## RbInPH (#186)
DFT (PBEsol) results
mean electron effective mass: 0.12 m_e

## TiRuFeGe (#216)
revTPSS results
remark: doubtful: the gap is so narrow that the bands may be inverted
mean electron effective mass: 1.16 m_e

## Zn2GeTe4 (#82)
HSEsol results
mean electron effective mass: 0.35 m_e

## LiPbBr3 (#11)
DFT (r2SCAN) results
mean electron effective mass: 0.60 m_e

## Ca3SbCl3 (#221)
MGGAC results
mean electron effective mass: 0.49 m_e

## ordered ZnSe0.5Te0.5 (#122)
revTPSS results
mean electron effective mass: 0.10 m_e

## ordered Sc0.4In0.4Al0.2N (#160)
DFT (r2SCAN) results
mean electron effective mass: 0.64 m_e

## CuAuS4Cl2 (#5)
DFT-LDA results
remark: doubtful
mean electron effective mass: 0.69 m_e